[transition-state theory on optB88-vdW//r²SCAN+rVV10] a-SiO2 with a surface OH coverage of 4.1 per nm², (1-ethyl-1,4-cyclohexadiene)(ethylbenzene)ruthenium adsorbed on a full inhibitor layer of acetic acid (bound by AcOH + OH* → C2H3O2* + H2O; 3.4 per nm²), less one molecule per cell,, 1.45 nm² cell, gas at 10 Pa (remark: not checked against measurements; crowded by its periodic images; one patch of a glass that a learned potential made; the slab has a lower form; with estimated vibrations): log10 of the equilibrium fractional coverage of the molecular (non-dissociated) precursor state at 250 °C, ignoring its reactions = -4.9
[transition-state theory on rev-vdW-DF2//r²SCAN+rVV10] clean Ru(0001), dicarbonyl(cyclopentadienyl)(ethyl)ruthenium adsorbed, 1.01 nm² cell, gas at 10 Pa (remark: this method missed its lab check on desorption): log10 of the equilibrium fractional coverage of the molecular (non-dissociated) precursor state at 250 °C, ignoring its reactions = 0.0
[transition-state theory on HSE06-D3(BJ)//r²SCAN+rVV10] beta-Si3N4 (0001) with 6.0 OH and 6.0 NH groups per nm², tetraisopropoxohafnium adsorbed, 1.50 nm² cell, gas at 10 Pa (remark: not checked against measurements; the slab has a lower form): log10 of the equilibrium fractional coverage of the molecular (non-dissociated) precursor state at 250 °C, ignoring its reactions = -2.4
[transition-state theory on r²SCAN+rVV10] clean W(110), tetrakis(dimethylamido)hafnium adsorbed on a full inhibitor layer of butanal (bound by butanal → C4H7O* + ½ H2; 4.0 per nm²), 1.48 nm² cell, gas at 10 Pa (remark: not checked against measurements; with estimated vibrations): log10 of the equilibrium fractional coverage of the molecular (non-dissociated) precursor state at 250 °C, ignoring its reactions = -9.2
[transition-state theory on rev-vdW-DF2//r²SCAN+rVV10] a-Al2O3 with a surface OH coverage of 7.2 per nm², WCl5 adsorbed on a full inhibitor layer of (dimethylamino)trimethylsilane (bound by SiMe3(NMe2) + H* → SiC3H9* + C2H7N; 2.7 per nm²), 1.11 nm² cell, gas at 10 Pa (remark: not checked against measurements; one patch of a glass that a learned potential made; the slab has a lower form; with estimated vibrations): log10 of the equilibrium fractional coverage of the molecular (non-dissociated) precursor state at 400 °C, ignoring its reactions = -9.5
[transition-state theory on r²SCAN+rVV10] bare TiN(100), tricarbonyl(1,3-cyclohexadiene)ruthenium adsorbed on a full inhibitor layer of bis(dimethylamino)dimethylsilane (bound by SiMe2(NMe2)2 → SiC4H12N* + C2H6N*; 1.1 per nm²), 1.78 nm² cell, gas at 10 Pa (remark: not checked against measurements; with estimated vibrations): log10 of the equilibrium fractional coverage of the molecular (non-dissociated) precursor state at 250 °C, ignoring its reactions = -6.1
[transition-state theory on optB88-vdW//r²SCAN+rVV10] clean Cu(111), tricarbonyl(trimethylenemethane)ruthenium adsorbed on a full inhibitor layer of butylphosphonic acid (bound by BuPO3H2 → PC4H10O3* + ½ H2; 5.4 per nm²), 1.48 nm² cell, gas at 10 Pa (remark: not checked against measurements; with estimated vibrations): log10 of the equilibrium fractional coverage of the molecular (non-dissociated) precursor state at 250 °C, ignoring its reactions = -9.7
[transition-state theory on rev-vdW-DF2//r²SCAN+rVV10] clean Co(0001), (dimethylamino)trimethylsilane adsorbed, 0.84 nm² cell, gas at 10 Pa (remark: this method missed its lab check on desorption): log10 of the equilibrium fractional coverage of the molecular (non-dissociated) precursor state at 250 °C, ignoring its reactions = -6.7
[transition-state theory on ωB97M-V//r²SCAN+rVV10] Si0.5Ge0.5(100)-(2×1), with one Cl on each dimer atom, B2H6 adsorbed, 1.22 nm² cell, gas at 10 Pa (remark: not checked against measurements; one random arrangement of the alloy): log10 of the equilibrium fractional coverage of the molecular (non-dissociated) precursor state at 250 °C, ignoring its reactions = -8.5
[transition-state theory on HSE06-D3(BJ)//r²SCAN+rVV10] a-HfO2 with a surface OH coverage of 6.7 per nm², CF3COOH adsorbed, 1.19 nm² cell, gas at 10 Pa (remark: not checked against measurements; one patch of a glass that a learned potential made): log10 of the equilibrium fractional coverage of the molecular (non-dissociated) precursor state at 250 °C, ignoring its reactions = -3.9
[transition-state theory on optB88-vdW//r²SCAN+rVV10] OH-covered Cu2O(100) (5.6 bridging OH per nm²), a model for native Cu oxide, (cyclopentadienyl)trimethoxohafnium adsorbed, 1.43 nm² cell, gas at 10 Pa (remark: not checked against measurements): log10 of the equilibrium fractional coverage of the molecular (non-dissociated) precursor state at 250 °C, ignoring its reactions = -6.6
[transition-state theory on rev-vdW-DF2//r²SCAN+rVV10] clean Mo(110), HfI4 adsorbed, 1.12 nm² cell, gas at 10 Pa (remark: this method missed its lab check on desorption): log10 of the equilibrium fractional coverage of the molecular (non-dissociated) precursor state at 250 °C, ignoring its reactions = 0.0
[transition-state theory on optB88-vdW//r²SCAN+rVV10] hydroxylated ZrO2(-111) in the monoclinic phase, with 4.5 bridging OH/nm², MoO2Cl2 adsorbed on a full inhibitor layer of acetylacetone (enol) (bound by Hacac + OH* → C5H7O2* + H2O; 3.0 per nm²), less one molecule per cell,, 1.33 nm² cell, gas at 10 Pa (remark: not checked against measurements; the reference layer relaxed to a lower form; with estimated vibrations): log10 of the equilibrium fractional coverage of the molecular (non-dissociated) precursor state at 400 °C, ignoring its reactions = -4.8